[r²SCAN+SOC] Ta2V2Si4AsP3 (I4mm): density of states within about 0.4 eV of the Fermi level = 0.231 states/eV per atom
[DFT (r2SCAN)] ordered MoS0.5Te1.5 (C2/m), two-dimensional structure, 1L nanosheet (remark: doubtful: it includes the strain energy of another functional's geometry): energy of formation = -0.43 eV/atom
[DFT (r2SCAN)] Cs2RhF4Cl2 (I4/mmm), neutral chlorine vacancy (V_Cl), 36 atoms/cell: net spin moment of the cell = 3 μB, largest spin moment on one atom = 0.604 μB
[hybrid DFT (HSE06)] Ba2IrO4 (I4/mmm), aluminum substituting for iridium (Al_Ir), on 1 of 5 sublattice sites: substitution energy = -6.10 eV
[PBEsol+DMFT] Li2ScMnSe4 (P2/m), S substituting for Se (next to 3 Li, 2 Mn and 1 Sc), 1 in 16: largest lasting moment of a d shell in the paramagnet = 4.039 μB, largest instantaneous moment of a d shell = 4.144 μB
[hybrid DFT (HSE06)] Ti3MoNi2 (P4/mmm), neutral Ti vacancy (next to 8 Ni and 6 Ti), 24-atom cell, from the pure elements (remark: doubtful: it includes the strain energy of another functional's geometry): defect formation energy = 2.16 eV
[DFT-LDA] NbRhAl2 (P4/mmm), (110) slab, 4.1-Å-thick slab: theoretical band gap = 0.00 eV
[DFT (PBEsol)] Cr3Mn4 (I4/mmm): volume = 10.7 Å³/atom